crystal & system & theory & remark & log10 of the rate constant of crossing the barrier in s⁻¹ (from the start of the path, 400 °C) & log10 of the rate constant of crossing the barrier in s⁻¹ (from the start of the path, 600 °C) & log10 of the rate constant of crossing the barrier in s⁻¹ (from the start of the path, 800 °C) & log10 of the rate constant of crossing the barrier in s⁻¹ (from the start of the path, 1000 °C) \\
\hline
Si(001)-(2×1) with no spectator adsorbates around the reaction site & reaction SiHCl2* → SiCl2* + H* (decomposition of an adsorbed fragment; the group's H moves to a surface Si atom that is three or more bonds from its site, and its Si atom bonds to a surface Si atom that is two bonds from its site) at the two atoms of one dimer (Si-SiHCl2 and Si-H), 2.36 nm² slab cell & transition-state theory on rev-vdW-DF2//r2SCAN+rVV10 & r2SCAN+rVV10 missed its lab check on barriers; a lower path may exist & 1.6 & 4.0 & 5.6 & 6.6 \\